First-principles data

According to r²SCAN+rVV10, the band of the bend of OH bonded to Hf and Si (mixed with the Si-O stretch of OH bonded to Si; bend of OH bonded to Si; the higher in wavenumber of 2 such; 2 modes per cell) at the reacting site before the step Hf-O-H* + InMe3 → Hf-O-InMe2* + CH4 (earlier: HfCl4 binds at O-H and loses Cl as HCl, then H2O replaces the grafted group's Cl with OH, releasing HCl (three times)) on α-cristobalite SiO2(101) surface with 4.9 single silanol groups per nm² (cell area 1.6 nm²) (remark: such values missed their lab check in r2SCAN+rVV10) has an intensity-weighted mean harmonic frequency of 1004 cm⁻¹.
At the rev-vdW-DF2 level, the band of the O-H stretch of OH bonded to two Hf (3 modes per cell) at the reacting site before the step O-H* + MoO2Cl2 → O-MoO2Cl* + HCl on hydroxylated m-HfO2(001) with 7.6 bridging OH/nm² (cell area 1.1 nm²) (remark: such values missed their lab check in r2SCAN+rVV10) shows an intensity-weighted mean harmonic frequency of 3699 cm⁻¹.
At the rev-vdW-DF2 level, the band of the Si-N stretch of NH2 bonded to Si (the lower in wavenumber of 2 such; one mode per cell) at the reacting site after the step N-H* + HfCl4 → N-HfCl3* + HCl on amorphous Si3N4 surface carrying 4.3 × 10¹⁴ NH2/cm² and 4.3 × 10¹⁴ NH/cm² (cell area 1.2 nm²) (remark: such values missed their lab check in r2SCAN+rVV10; one small patch, and a learned potential made the glass; the product may have lower forms) shows a ν̃_harm of 778 cm⁻¹.
At the HSE06 at r²SCAN's lattice level, B on Si's site next to P on Si's site in 4H-SiC (space group P63mc) (4H polytype, charge 0, Cs symmetry, local vibrational mode: the highest of 3 found about its light atoms, mostly of atoms other than the defect's P and B, in a phonon gap) (remark: its lab check passed, but had no case like this; the defect has a further local mode, which wasn't calculated) shows a ν_harm of 726 cm⁻¹.
According to r²SCAN+rVV10, a gain peak (mostly the O-C stretch of CH3 bonded to O) in the infrared difference spectrum (after less before, reacting groups only, field normal to the surface, 20 cm-1 line width) of the step Si-H* + Hf(MeCp)2Me(OMe) → Si-Hf(MeCp)2(OMe)* + CH4 on Si(100)-(2×1), with one H on each dimer atom (1.2 nm² cell) (remark: the product may have lower forms) has a ν̃_harm of 1169 cm⁻¹.
At the r²SCAN+rVV10 level, the band of the symmetric C-H stretch of CH3 bonded to Si (3 modes per cell) at the reacting site after the step O-H* + SiMe3(NMe2) → O-SiMe3* + HNMe2 on amorphous InGaZnO4 with 6.9 OH per nm² (1.2 nm² cell) (remark: such values missed their lab check in r2SCAN+rVV10; one small patch, and a learned potential made the glass; the product may have lower forms) shows an intensity-weighted mean harmonic frequency of 2991 cm⁻¹, an anharmonic wavenumber estimated from a Morse potential of 2863 cm⁻¹ and a harmonic frequency with H replaced by D of 2151 cm⁻¹.
At the DFT (PBEsol) level, the band of the antisymmetric Ga-N stretch of N bonded to three Ga and Hf (mixed with the symmetric Hf-N stretch of N bonded to three Ga and Hf; the highest in wavenumber of 3 such; one mode per cell) at the reacting site after the step Hf(NMe2)4 → Hf(NMe2)3* + NMe2* on bare GaN(10-10) surface (cell area 1.0 nm²) (remark: the product may have lower forms) shows a ν̃_harm of 722 cm⁻¹.
At the DFT (r2SCAN) level, the N–vacancy complex (NO–VSc) in cubic scandium(III) oxide (charge +4, C1 symmetry, further mode above the host's phonon bands: the only one, largest on an O with 4 Sc as neighbours) shows a ν_harm of 732 cm⁻¹.
At the r²SCAN+rVV10 level, the band of the Ge-O stretch of OH bonded to Ge (3 modes per cell) at the reacting site before the step O-H* + Hf(NEtMe)4 → O-Hf(NEtMe)3* + HNEtMe on fully passivated Ge(100)-2×1 with one OH on each dimer atom along one side of the row and one H on each along the other (cell area 1.3 nm²) shows an intensity-weighted mean harmonic frequency of 658 cm⁻¹ and a harmonic frequency with H replaced by D of 640 cm⁻¹.
At the rev-vdW-DF2 level, the band of the symmetric stretch of H bonded to Mo and Si (mixed with the antisymmetric stretch of H bonded to Mo and Si; 2 modes per cell) at the reacting site after the step SiH4 → SiH3* + H* on clean Mo(110) (cell area 1.1 nm²) (remark: such values missed their lab check in r2SCAN+rVV10; the product may have lower forms) shows an intensity-weighted mean harmonic frequency of 1462 cm⁻¹.
At the RPBE at r²SCAN's lattice level, Ge on Al's site next to interstitial N in wurtzite AlN (space group P63mc) (charge -2, Cs symmetry, local vibrational mode: the 2nd highest of 2) (remark: may lie within the host's longitudinal optical band) shows a ν_harm of 929 cm⁻¹.
At the r²SCAN+rVV10 level, the band of the umbrella of CH3 bonded to three Ru (3 modes per cell) at the reacting site after the step AlMe2* → AlMe* + Me* (earlier: AlMe3 monomer dissociates at its bond to Me) on bare Ru(0001) (1.0 nm² cell) (remark: such values missed their lab check in r2SCAN+rVV10; one Me had left the Al atom beforehand, which the equation doesn't show; the product may have lower forms) shows an intensity-weighted mean harmonic frequency of 1178 cm⁻¹ and a harmonic frequency with H replaced by D of 885 cm⁻¹.
According to hybrid DFT (HSE06), a Cl substitutional on Se (ClSe) in 2H-tungsten(IV) selenide (space group #194) (2H polytype, at the measured lattice, charge +1, C3v symmetry, local vibrational mode: the only one) (remark: may lie within the host's longitudinal optical band) has a ν_harm of 327 cm⁻¹.
According to RPBE at r²SCAN's lattice, the Be–P complex (BeIn–PIn) in InP (indium(III) phosphide) (charge +1, Cs symmetry, local vibrational mode: the 3rd highest of 14 found about its light atoms) (remark: further local modes may be missing; the cell may be too small) has a harmonic wavenumber for a supercell of 64 lattice sites with single-k-point sampling of 385 cm⁻¹.
According to DFT (PBEsol), the band of the antisymmetric C-H stretch of CH3 bonded to N (the higher in wavenumber of 2 such; 3 modes per cell) at the reacting site after the step C-H* + Hf(NMe2)4 → C-Hf(NMe2)3* + HNMe2 on diamond(111), with one H on each top C atom (0.9 nm² cell) (remark: the product may have lower forms) has an intensity-weighted mean harmonic frequency of 2975 cm⁻¹.
According to RPBE at r²SCAN's lattice, the Ga–O complex (Ga_In–O_i) in c-indium sesquioxide (charge +1, C1 symmetry, local vibrational mode: the only one, mainly a stretch of O-O) (remark: its lab check passed, but had no case like this) has a ν_harm of 982 cm⁻¹.
At the r²SCAN+rVV10 level, the band of the C-C stretch of CH bonded to two C and Ru (mixed with the bend of CH bonded to two C and Ru; the lower in wavenumber of 2 such; 5 modes per cell) at the reacting site after the step Ru(EtCp)2 → C14H17Ru* + H* (Ru(EtCp)2 dissociates at a C-H bond of an ethyl's CH3) on clean Ir(111) (cell area 1.0 nm²) (remark: such values missed their lab check in r2SCAN+rVV10; the product may have lower forms) shows an intensity-weighted mean harmonic frequency of 1393 cm⁻¹ and a harmonic frequency with H replaced by D of 1328 cm⁻¹.